Computed values

Q: What does PBE give for the (110) surface of AlTaO4 (C2/m) (3.6 Å film)?
A: The IP is 7.30 eV.

Task: estimate the PBE+D3(BJ) result for the (010) surface of Mg3Zn2O5 (Immm) (6.4 Å film).
Answer: IP 5.18 eV

Q: What does PBE give for the (010) surface of Ge2SiN4 (P2_1/m, #11) (6.1-Å-thick slab)?
A: The IP is 6.16 eV.

Q: What does PBEsol give for the (11-20) surface of Si5CGe4 (R3m) (3.8 Å film)?
A: The IP is 5.04 eV.

Q: What does HSE06@PBE give for the (11-20) surface of lanthanum yttrium oxide (P3m1, #156) (7.6-Å-thick slab)?
A: The IP is 5.34 eV.

Task: estimate the PBE+U+D3(BJ) result for the (100) surface of Mg3Zn2HgO6 (C2, #5) (4.9-Å-thick slab).
Answer: IP 5.86 eV

Task: estimate the PBE result for the (11-20) surface of ordered ZnSe0.4Te0.6 (R3m, #160) (8.5-Å-thick slab).
Answer: IP 5.39 eV

Q: What does LDA give for the (110) surface of rock-salt CaSe (Fm-3m) (6.3 Å film)?
A: The IP is 4.13 eV.

Q: What does HSE06 give for the (11-20) surface of CdIn4As4S (R3m, #160) (8.7-Å-thick slab)?
A: The IP is 5.44 eV.

Task: estimate the PBE result for the (001) surface of germanium (14.4 Å slab, dangling bonds saturated with H).
Answer: IP 4.55 eV

Task: estimate the PBEsol result for the (10-10) surface of PbSn2SSe2 (P-3m1, #164) (10.9-Å-thick slab).
Answer: IP 4.61 eV

Task: estimate the WC result for the (0001) surface of InCu3O2 (R-3m, #166) (9.8-Å-thick slab).
Answer: IP 4.63 eV

Q: What does optB86b-vdW give for a (100) film of Al3P2As (about 8 Å thick ({110} on the underlying cubic axes), with Sb for the outermost As)?
A: The IP is 5.63 eV.

Task: estimate the r2SCAN result for the (010) surface of GaAl2P3 (Imm2) (11.7 Å film).
Answer: IP 5.82 eV

Q: What does r2SCAN give for the (11-20) surface of InAlAsBi (R3m, #160) (20.1-Å-thick slab)?
A: The IP is 4.69 eV.

Q: What does PBEsol give for the (10-10) surface of wurtzite ZnTe (P63mc) (14.8 Å film)?
A: The IP is 5.14 eV.
In experiments on ZnTe (cubic), the ionisation energy is 5.76 eV (298 K, photoelectric threshold).

Task: estimate the revPBE result for a sheet of BN (Fmm2) (3 layers).
Answer: IP 5.61 eV

Task: estimate the PBE result for the (100) surface of In2Ga3As5 (C2) (13.8 Å film).
Answer: IP 4.66 eV

Q: What does vdW-DF-C09 give for the (11-20) surface of InGaNSb (R3m, #160) (7.7-Å-thick slab)?
A: The IP is 4.39 eV.

Task: estimate the HSE06@PBE result for the (001) surface of α-cristobalite silica (5.2-Å-thick slab).
Answer: IP 8.99 eV
Experiment gives SiO2 (amorphous) an ionisation energy of 9.4 eV.

Q: What does PBE give for the (110) surface of cubic boron arsenide (15.3-Å-thick slab)?
A: The IP is 5.08 eV.

Task: estimate the PBE result for a sheet of Al5GaSe4S2 (remark: doubtful).
Answer: IP 6.06 eV

Q: What does HSE06@PBE give for the (11-20) surface of MgCdSSe (P3m1, #156) (12.5-Å-thick slab)?
A: The IP is 6.86 eV.

Task: estimate the PBEsol result for the (11-20) surface of In2ScAlAs4 (P3m1, #156) (8.4-Å-thick slab).
Answer: IP 5.21 eV

Q: What does PBE0@PBE give for silicon at the aluminum position in a sheet of AlBP2 (1 out of 8)?
A: The IP is 4.18 eV.

Q: What does PBE give for the (110) surface of rock salt strontium telluride (Fm-3m, #225) (11.9-Å-thick slab)?
A: The IP is 4.06 eV.

Q: What does HSE06@PBE give for the (100) surface of Cd2MgSe3 (I-4m2, #119) (4.3-Å-thick slab)?
A: The IP is 6.47 eV.

Q: What does PBE give for a 2D slab of ordered Sb2Te2.5S0.5?
A: The IP is 4.99 eV.

Task: estimate the PBEsol result for silicon at the germanium position in a sheet of Sb2Ge3O9 (1 out of 6).
Answer: IP 6.42 eV

Task: estimate the PBE+rVV10L result for a 2D slab of ordered Hf0.5Zr0.5S2 (C2/m, #12) (1L nanosheet).
Answer: IP 6.37 eV

Task: estimate the r2SCAN result for the (100) surface of CsCNS (Pnma, #62) (11.9-Å-thick slab).
Answer: IP 5.77 eV

Q: What does LDA give for the (11-20) surface of ordered AlP0.5Sb0.5 (R3m, #160) (4.1-Å-thick slab)?
A: The IP is 5.70 eV.